Calculated properties

Compound, Case, Method, Remark, Apparent activation energy relative to the separated reactants [eV], ΔE‡ (from the adsorbed state) [eV], "Transition-state destabilization by the inhibitor (positive if raised), inhibited minus uninhibited surface at their respective best sites [eV]"
"amorphous SiO2 with a methylated surface, used as a model of SiOCH, having 2.8 Si-CH3 and 1.4 OH per square nanometer", "reaction Ru(chd)(CO)3 → Ru(chd)(CO)2* + CO (Ru(chd)(CO)3 = tricarbonyl(1,3-cyclohexadiene)ruthenium) at a full inhibitor layer of acetic acid (bound by AcOH + OH* → C2H3O2* + H2O; 0.7 per nm²), 1.45 nm² periodic slab model", ωB97M-V//r2SCAN+rVV10, not checked against measurements; an unconfirmed saddle; one patch of a glass that a learned potential made; the slab may have a lower form, 0.76, 1.39, -0.14